With r2SCAN ΔSCF on r2SCAN+rVV10 geometries, we obtain for a C atom (in CH3; bonded to 3 H, and to 3 Ru of the surface) of reacted SiMe3(NHSiMe3) (split into C5H16NSi2 (on Ru) and CH3 (on Ru)) on clean Ru(0001) (adsorbate coverage of 0.99 per nm²) (remark: not checked against measurements; other products may be lower) a core-level C 1s binding-energy shift (relative to C bonded to 3 H and Si in gaseous SiMe3(NHSiMe3), after adding the adsorbate-free surface's work function) of 0.00 eV. Calculations on the gas-phase ion-pair formation e⁻ + WO(NMe2)2 → WO(NMe2)⁻ + NMe2⁺ (rearranged) + e⁻ with PBE0-D3(BJ)//ωB97X-D3(BJ) (remark: not checked against measurements; a ground state's spin is unsure) yield a thermochemical threshold at 0 K of 8.90 eV. Calculations on a Zn atom (bonded to 4 O; 2.35 Å from the defect) at an O vacancy with one H 3.1 Å away (charge -1; as H on metal; the missing O was bonded to 1 In, 1 Ga and 2 Zn; the metals nearest to the vacant site are In at 1.7 Å, In at 2.1 Å, Zn at 2.2 Å, Ga at 2.7 Å and Zn at 3.2 Å) in a-In–Ga–Zn–O with cation ratio In:Ga:Zn = 1:1:2 with LAK on r2SCAN geometries (remark: such values missed their lab check; a learned potential made the glass; metals trap two of the electrons, and in HSE06 such forms are almost never as stable as charge +1; includes a lasting rearrangement of the glass) yield a C_Q(⁶⁷Zn) of 30.3 MHz. Calculations on Ir on Hf's site in monoclinic HfO2 [P21/c] (charge 0, spin 1/2, about C1 symmetry, nucleus: O with 1 Ir at 2.13 Å and 3 Hf at 2.17 to 2.32 Å, 2.13 Å from the atom with the most spin) with r2SCAN on HSE06 geometries (remark: in a test radical the isotropic part was over 25% off the all-electron value) yield an isotropic ¹⁷O HFCC of -8.58 MHz and a ¹⁷O anisotropic hfi parameter (A∥ − a)/2 of -3.76 MHz. Calculations on a wurtzite GaN (0001) slab model (space group P63mc, 6 cation layers, no substrate) ((2×2) surface cell, NH₂⁻ on the positive face and H⁺ on the negative face, 4 of each added per 35 Å²) with PBEsol on r2SCAN+rVV10 geometries (remark: not checked against measurements; unsure, as the film's gap is nearly or fully closed in r2SCAN+rVV10; includes the effect of the field from its faces' net charge) yield a surface excess energy per unit area relative to the parent crystal and gaseous NH₃ at 0 K, averaged over both sides of 0.516 J/m2, an energy above the bulk hexagonal wurtzite phase (P63mc) plus free NH₃ at 0 K of 94.3 meV per cation and a ΔE per surface charge pair added by NH₃ uptake, vs. the bare slab (negative if favorable) of -2.816 eV. Calculations on bond scission in RhCl(CO)₂* to give RhCl(CO)* and CO* on the RhAl(110) slab terminated by Al and Rh and precovered with rhodium at 15.8 atoms/nm² (surface cell area 1.01 nm²) with harmonic transition-state theory on RPBE//rev-vdW-DF2 (remark: the surface itself rearranges; may be too fast, as any rise to the separated fragments isn't counted) yield a log10 of the forward rate constant in s⁻¹ at 200 °C of 10.7, a log10 of the forward rate constant in s⁻¹ at 300 °C of 11.1, a log10 of the forward rate constant in s⁻¹ at 400 °C of 11.4 and a log10 of the fraction of gas-phase collisions with the surface that lead to reaction at 300 °C of 0.0. Calculations on a Ga atom (bonded to 4 O; to 5 O without the defect; 2.20 Å from the defect) at an O vacancy (charge +2; the missing O was bonded to 4 Ga; nearest metals Ga at 2.2 Å, Ga at 2.3 Å, Ga at 3.1 Å, Ga at 3.1 Å and Ga at 3.1 Å) in a-In-Ga-O (cation ratio In:Ga = 1:5) with r²SCAN (remark: not checked against measurements; a learned potential made the glass; includes a lasting rearrangement of the glass; without the cell's charged background, about 0.2 eV higher per unit of positive charge; with the core hole its sign may differ) yield an initial-state contribution to the Ga 1s binding energy shift from the average over Ga atoms in the defect-free film of 0.15 eV and an initial-state Ga 1s core-level shift (CLS) from the same atom's binding energy in the pristine structure of 0.20 eV. Calculations on interstitial H (charge +1; 0.9 Å into the Si from the Si/SiO2 interface at the channel's upper face; nearest its centre are H at 0.0 Å, Si at 1.6 Å and Si at 1.6 Å) in a stack of HfO2/SiO2 on Si(001) with PBEsol on HSE06 geometries (remark: atoms' shifts narrowly missed their lab check; one small model of the interface) yield a change in Si 2p binding energy on introducing the defect (initial-state model, 2-atom average at 1.6 Å from the defect centre) of 1.05 eV, a defect-induced initial-state O 1s CLS of a single atom at 2.4 Å from the centre of the defect of 0.78 eV, a defect-induced initial-state O 1s CLS of a single atom at 2.5 Å from the centre of the defect of 0.81 eV, a change in Si 2p binding energy on introducing the defect (initial-state model, 2-atom average at 3.1 Å from the defect centre) of 0.33 eV and an initial-state Si 2p BE shift due to the defect for the atom with the lower of 2 distinct values 3.2 Å from its center of 0.39 eV. Calculations on Os on Ti's site in rutile TiO2 [P42/mnm] (net spin 2 μB at charge +2 and 3 μB at charge +1) with HSE (remark: depends on the cell's size; such barriers missed their lab check, and real ones can be far lower) yield a classical electron trapping barrier from configuration-coordinate potential energy curves, defect charge +2 before capture of 0.42 eV and a Marcus barrier for electron capture in charge state +2 of 0.49 eV. With r2SCAN molecular dynamics, we obtain for the recoil ejection of AlCl3 from the surface of rearranged form of amorphous Al2O3 with OH, then modified (added HCl: 5.4 per nm²) (kick along the outward normal to the group AlCl3 as a whole, which has 1 Al-O bond to the surface and whose Al lies 1.57 Å below the highest atom, 1.11 nm² cell at 0 K, one trajectory after a recoil of 5.273 eV) (remark: may be off, as the trajectory didn't conserve energy well; a learned potential made the glass) a z(19.3 fs) − z(0) for AlCl₃ of 0.510 angstrom, a z(41.8 fs) − z(0) for AlCl₃ of 1.01 angstrom, a z(73.3 fs) − z(0) for AlCl₃ of 1.52 angstrom, a z(158.8 fs) − z(0) for AlCl₃ of 2.00 angstrom, a z(337.3 fs) − z(0) for AlCl₃ of 2.50 angstrom and a z(464.8 fs) − z(0) for AlCl₃ of 3.01 angstrom. Calculations on the reaction Si3H8* → SiH3SiH2* + SiH3* on Si-terminated tetragonal MoSi2(112) precovered with 9.7 CO per nm² (1.24 nm² cell) with optB88-vdW//rev-vdW-DF2 (remark: the same calculation in rev-vdW-DF2 missed its lab check on clean surfaces' barriers; the layer has a lower arrangement that the search missed; the surface itself rearranges; counts from the reactant's rearranged layer; may include a further rebuilding of the surface; only an estimate, as no saddle converged; it binds differently on the clean surface) yield a difference in gas-referenced transition-state energy between the covered and clean surfaces (covered − clean) of 2.16 eV. Calculations on the band of the antisymmetric deformation of CH3 bonded to Al (2 modes per cell) at the reacting site after the step O-SiMe3* + AlMe2(OiPr) → O-AlMe(OiPr)* + SiMe4 (earlier: SiMe3(NMe2) binds at O-H and loses NMe2 as HNMe2) on (101) surface of α-cristobalite SiO₂ with 4.9 Q³ silanols/nm² (1.6 nm² per periodic cell) with GGA-PBEsol (remark: such values missed their lab check in r2SCAN+rVV10; the product may have lower forms) yield an intensity-weighted centroid of the harmonic frequencies of 1380 1/cm. Calculations on the reaction C2H4* → 2 CH2* on Al/Cu-terminated θ-CuAl2(101) with RPBE//rev-vdW-DF2 (remark: the saddle has no imaginary mode on a rigid slab) yield an intrinsic activation energy of the surface step, from the adsorbed reactant of 0.87 eV and a transition-state energy referenced to the vapor-phase reactant of 0.97 eV. With r²SCAN, we obtain for a Ga atom (neighbours O at 1.85, 1.87, 1.87 and 1.90 Å; nearest metal Ga at 3.09 Å; 2.34 Å from the defect) at an O vacancy (charge +2; the missing O was bonded to 1 In and 2 Ga; nearest metals Ga at 2.0 Å, Ga at 2.3 Å, In at 2.5 Å, Ga at 2.9 Å and Ga at 3.1 Å) in a-In-Ga-O (cation ratio In:Ga = 1:2) (remark: not checked against measurements; a learned potential made the glass; without the cell's charged background, about 0.2 eV higher per unit of positive charge; with the core hole its sign may differ) an initial-state contribution to the Ga 1s binding energy shift from the average over Ga atoms in the defect-free film of 0.58 eV and an initial-state Ga 1s core-level shift (CLS) from the same atom's binding energy in the pristine structure of 0.65 eV. With HSE, we obtain for Ru_Si in 4H-carborundum (4H polytype, charge +1, spin 1/2, on the hexagonal site of Si, about C1 symmetry, nucleus: Si with 4 C at 1.87 to 1.91 Å, 3.11 Å from the atom with the most spin) (remark: sensitive to the k-mesh) a local spin population from Voronoi analysis of 0.011 electrons, a site-projected net spin of s character (PAW sphere) of 0.002 electrons, a net p-electron spin within the atom's projector augmented-wave sphere of 0.006 electrons and an integrated d spin density inside the atomic PAW sphere of 0.001 electrons. Calculations on gaseous FeCpH (name: (cyclopentadienyl)hydridoiron) with binary-encounter-Bethe (BEB) theory on G0W0 levels//ωB97X-D3(BJ) (remark: not checked against measurements) yield a total EI cross section (70 eV) of 15.6 Å², a total EI cross section (100 eV) of 15.4 Å², a total EI cross section (200 eV) of 12.6 Å², a total EI cross section (500 eV) of 7.72 Å² and a total EI cross section (1000 eV) of 4.78 Å². With RPBE on r2SCAN+rVV10 geometries, we obtain for single Zr atom on free-standing ML 1T-PtS₂ with a top-bottom S vacancy pair at the shortest possible separation (remark: the same calculation in r2SCAN+rVV10 missed its lab check; the empty opening is metastable; a lower state that displaces an atom of the sheet isn't counted) an E_bind at the most favourable binding site, free-atom reference, positive when bound of 6.34 eV and an energy at the most stable site relative to an adatom on the pristine sheet of -1.52 eV. With transition-state theory with Eckart tunneling on r2SCAN-D4//ωB97X-D3(BJ), we obtain for the gas-phase ligand exchange Sc(acac)3 + BH3 → ScH(acac)2 + BH2OC(CH3)(CHC(CH3)(O)) (acac: acetylacetonate) (remark: not checked against measurements) a log₁₀ of the second-order rate constant (cm³ molecule⁻¹ s⁻¹) in the infinite-pressure limit at 100 °C of -27.9, a log₁₀ of the second-order rate constant (cm³ molecule⁻¹ s⁻¹) in the infinite-pressure limit at 200 °C of -25.0, a log₁₀ of the second-order rate constant (cm³ molecule⁻¹ s⁻¹) in the infinite-pressure limit at 300 °C of -23.1 and a log₁₀ of the second-order rate constant (cm³ molecule⁻¹ s⁻¹) in the infinite-pressure limit at 400 °C of -21.7. Calculations on an O atom (bonded to 1 In and 3 Zn; 3.02 Å from the defect) at an O vacancy (charge +2; the missing O was bonded to 3 In and 1 Zn; nearest metals Zn at 2.1 Å, In at 2.5 Å, In at 2.6 Å, In at 2.8 Å and Zn at 3.1 Å) in amorphous In-Ga-Zn oxide (In:Ga:Zn = 5:1:3) with HSE06 on r2SCAN geometries (remark: such values missed their lab check; a learned potential made the glass; includes a lasting rearrangement of the glass; the sign means little, as η is near 1) yield a ¹⁷O quadrupole coupling C_Q (eQV_zz/h) of -2.39 MHz. With PBEsol ΔSCF on r2SCAN+rVV10 geometries, we obtain for a Zn atom (bonded to 2 C, and to Ge of the surface) of intact adsorbed ZnEt2 on bare Si0.5Ge0.5(100), with buckled dimers (p(2×2)) (coverage 0.82 per nm²) (remark: not checked against measurements; one random arrangement of the alloy; at best metastable, as a reacted form is lower) a Zn 2p3/2 core-level shift vs. Zn bonded to 2 C in gas-phase diethylzinc of -2.18 eV. With r2SCAN-D4/SMD//B3LYP-D4, we obtain for the cluster-model (Si10, H-capped, (100)-like) edge SiF₂-Si bond under oxidation by H₂O₂ with HCl in aqueous solution (nonconcerted oxidation, 3 additional explicit H₂O, 1 M preformed etchant complex) (remark: this method missed its lab check; the change with temperature is unreliable) a common logarithm of the transition-state theory (TST) rate per bond per second with 1 molar pre-associated etchant at 80 °C of 3.1. With r2SCAN on HSE06 geometries, we obtain for Sb_La in hexagonal lanthanum sesquioxide [P-3m1, No. 164] (charge -1, spin 1/2, about Cs symmetry, nucleus: O with 3 La at 2.28 to 2.33 Å, 3.02 Å from the atom with the most spin) (remark: this charge is never the stable one; the sign means little, as η is near 1) an oxygen-17 quadrupole coupling constant (QCC) of 1.04 MHz. With r2SCAN+rVV10, we obtain for HfO₂ in the centrosymmetric orthorhombic Pbcn structure with aluminum substituting for 6.25% of the cations and hydrogen for 3.12% of the anions (zero stress, one Hf₃₀Al₂O₆₂H₂ special quasirandom structure (SQS)) an average QTAIM atomic charge of Al of 2.58 e, an average QTAIM atomic charge of Hf of 2.73 e, an average QTAIM atomic charge of O of -1.38 e and an average QTAIM atomic charge of H of -0.66 e. Calculations on the (Fᵢ + Fᵢ) complex in indium gallium zinc oxide [P2/m, No. 10] (ordered cation arrangement, net magnetization 1 μB (q = -1), 0 μB (q = -2), local-minimum rather than ground-state structure for q = -2) with HSE (remark: one charge is never the lowest (negative U)) yield a (-1/-2) double acceptor level above the valence band of 1.84 eV and a (-1/-2) double acceptor level below the conduction band of 1.18 eV.